Computed values

With r2SCAN, we obtain for ScHf4N4 [No. 87] a closest Hf–N contact distance of 2.17 Å and a closest Sc–N contact distance of 2.29 Å.

Calculations on Fe6O7F5 [No. 5] with r2SCAN+U yield a closest Fe–O contact distance of 1.85 Å and a closest Fe–F contact distance of 1.98 Å.

With r2SCAN+rVV10, we obtain for YSbAs2 [No. 6] a closest Sb–As contact distance of 2.70 Å and a closest Y–As contact distance of 2.91 Å.

With r2SCAN, we obtain for Sr6In5Sn [No. 65] a closest Sr–In contact distance of 3.41 Å and a closest Sr–Sn contact distance of 3.47 Å.

Calculations on Zr4SnC2Sb [No. 187] with r2SCAN yield a closest Zr–C contact distance of 2.32 Å, a closest Zr–Sb contact distance of 3.01 Å and a closest Zr–Sn contact distance of 3.10 Å.

Calculations on Sr5Mg2Zn [No. 55] with r2SCAN yield a closest Sr–Zn contact distance of 3.22 Å and a closest Sr–Mg contact distance of 3.59 Å.

With r2SCAN+U+rVV10, we obtain for TlNiCrCl6 [P312] a closest Cr–Cl contact distance of 2.36 Å, a closest Ni–Cl contact distance of 2.40 Å and a closest Tl–Cl contact distance of 3.14 Å.

Calculations on cuspidine-type Nd4Al2O9 with r2SCAN yield a closest Al–O contact distance of 1.74 Å and a closest Nd–O contact distance of 2.32 Å.

With r2SCAN+U, we obtain for Y2NiRhO6 [C2/m] a closest Ni–O contact distance of 1.99 Å, a closest Rh–O contact distance of 1.99 Å and a closest Y–O contact distance of 2.22 Å.

Calculations on KBa2Br5 [Immm] with r2SCAN+rVV10 yield a closest Ba–Br contact distance of 3.06 Å and a closest K–Br contact distance of 3.82 Å.

Calculations on CrFe2 [No. 139] with r2SCAN yield a closest Cr–Fe contact distance of 2.48 Å and a nearest-neighbour Fe–Fe distance of 2.48 Å.

With r2SCAN, we obtain for CuPtO3 [No. 65] a closest Cu–O contact distance of 1.88 Å and a closest Pt–O contact distance of 2.00 Å.

Calculations on BiCrBr6 [No. 5] with r2SCAN+U+rVV10 yield a closest Cr–Br contact distance of 2.52 Å and a closest Bi–Br contact distance of 2.85 Å.

Calculations on MnSnRuO6 [No. 102] with r2SCAN+U yield a closest Mn–O contact distance of 1.90 Å, a closest Ru–O contact distance of 1.97 Å and a closest Sn–O contact distance of 2.04 Å.

With r2SCAN, we obtain for La2TaNbN5 [Cmc21] a closest Nb–N contact distance of 1.91 Å, a closest Ta–N contact distance of 1.95 Å and a closest La–N contact distance of 2.39 Å.

With r2SCAN, we obtain for Zr4ZnSn [No. 124] a nearest-neighbour Sn–Sn distance of 2.81 Å, a nearest-neighbour Zn–Zn distance of 2.81 Å and a closest Zr–Zn contact distance of 2.87 Å.

Calculations on RbPb2PuCl8 [No. 47] with r2SCAN+rVV10 yield a closest Pu–Cl contact distance of 2.81 Å, a closest Pb–Cl contact distance of 2.85 Å and a closest Rb–Cl contact distance of 3.14 Å.

With r2SCAN, we obtain for Pb5(AsO4)3Cl [P63/m] a closest As–O contact distance of 1.69 Å, a closest Pb–O contact distance of 2.37 Å and a closest Pb–Cl contact distance of 3.16 Å.

Calculations on La6CoPd2 [No. 14] with r2SCAN yield a closest La–Co contact distance of 2.62 Å and a closest La–Pd contact distance of 2.97 Å.

Calculations on Hf10VSb5 [No. 97] with r2SCAN yield a nearest-neighbour Hf–Hf distance of 2.78 Å, a closest V–Sb contact distance of 2.78 Å, a closest Hf–V contact distance of 2.86 Å and a closest Hf–Sb contact distance of 2.90 Å.

With r2SCAN+U, we obtain for CrOF [No. 14] a closest Cr–O contact distance of 1.89 Å and a closest Cr–F contact distance of 2.06 Å.

Calculations on Ca2SiN2 [No. 64] with r2SCAN yield a closest Si–N contact distance of 1.72 Å and a closest Ca–N contact distance of 2.39 Å.

With r2SCAN, we obtain for La2As4O9 [No. 2] a closest As–O contact distance of 1.72 Å and a closest La–O contact distance of 2.40 Å.

Calculations on ScCu3Zn9 [C2/m] with r2SCAN yield a nearest-neighbour Cu–Cu distance of 2.44 Å, a closest Cu–Zn contact distance of 2.44 Å and a closest Sc–Zn contact distance of 2.99 Å.

With r2SCAN, we obtain for La3ReO8 [No. 63] a closest Re–O contact distance of 1.82 Å and a closest La–O contact distance of 2.33 Å.

Calculations on DyVO4 [No. 141] with r2SCAN yield a closest V–O contact distance of 1.71 Å and a closest Dy–O contact distance of 2.30 Å.

With r2SCAN, we obtain for Ca2LaPdPt2Sn3 [No. 38] a closest Pd–Sn contact distance of 2.80 Å, a closest Pt–Sn contact distance of 2.82 Å, a closest La–Pt contact distance of 3.04 Å and a closest Ca–Pd contact distance of 3.06 Å.

With r2SCAN, we obtain for YNiGe2 [No. 71] a closest Ni–Ge contact distance of 2.34 Å, a closest Y–Ge contact distance of 2.90 Å and a closest Y–Ni contact distance of 3.10 Å.

Calculations on K2CaPu3O12 [No. 12] with r2SCAN yield a closest Pu–O contact distance of 1.76 Å, a closest Ca–O contact distance of 2.50 Å and a closest K–O contact distance of 2.58 Å.

With r2SCAN, we obtain for Zr6TaZn5 [No. 71] a closest Zr–Zn contact distance of 2.85 Å and a closest Zr–Ta contact distance of 2.91 Å.

With r2SCAN+rVV10, we obtain for C20H14N2O2 [No. 14] a closest H–O contact distance of 0.98 Å, a closest C–H contact distance of 1.08 Å, a closest C–N contact distance of 1.33 Å, a nearest-neighbour C–C distance of 1.34 Å and a closest C–O contact distance of 1.35 Å.

Calculations on Cs2NiRh2Se4 [Fmmm] with r2SCAN+rVV10 yield a closest Ni–Se contact distance of 2.33 Å, a closest Rh–Se contact distance of 2.44 Å and a closest Cs–Se contact distance of 3.63 Å.